Calculations on tetragonal Al₂IrRh in P4/mmm (on the lattice of RhCoAl2) with r2SCAN meta-GGA yield a D(E) averaged from about 0.2 eV below to about 0.2 eV above E_F of 0.229 states/eV per atom and a Fermi velocity averaged over the Fermi surface of 4.766 10⁵ m/s.
With rVV10, we obtain for trigonal AlBNP in P3m1 a D(E) averaged from about 0.2 eV below to about 0.2 eV above E_F of 0.216 states/eV per atom.
Calculations on rhombohedral AlHfC₂ in R3̄m with optB88-vdW yield a D(E) averaged from about 0.2 eV below to about 0.2 eV above E_F of 0.544 states/eV per atom and a Fermi velocity averaged over the Fermi surface of 4.515 10⁵ m/s.
With DFT (PBE), we obtain for B2 nickel monoaluminide a D(E) averaged from about 0.2 eV below to about 0.2 eV above E_F of 0.428 states/eV per atom and a Fermi velocity averaged over the Fermi surface of 6.853 10⁵ m/s.
Calculations on tetragonal Tl₂SbBi in P4/mmm (-2% uniaxial strain along [001]) with r2SCAN meta-GGA yield a D(E) averaged from about 0.2 eV below to about 0.2 eV above E_F of 0.448 states/eV per atom and a Fermi velocity averaged over the Fermi surface of 6.768 10⁵ m/s.
Calculations on tetragonal SiPb in I4̄m2 with DFT (PBEsol) yield a D(E) averaged from about 0.2 eV below to about 0.2 eV above E_F of 0.464 states/eV per atom and a Fermi velocity averaged over the Fermi surface of 12.18 10⁵ m/s.
Calculations on tetragonal NbTi₂N₃ in I4/mmm (+1.2% biaxial strain in the (001) plane) with DFT (PBEsol) yield a D(E) averaged from about 0.2 eV below to about 0.2 eV above E_F of 0.433 states/eV per atom, an energy difference ΔE with respect to the unstrained lattice of 6.137 meV atom⁻¹ and a ⟨σ_∥⟩ (tension positive) of 8.307 GPa.
With DFT (PBEsol), we obtain for LaIr2 in Fd-3m (remark: doubtful) a D(E) averaged from about 0.2 eV below to about 0.2 eV above E_F of 0.538 states/eV per atom.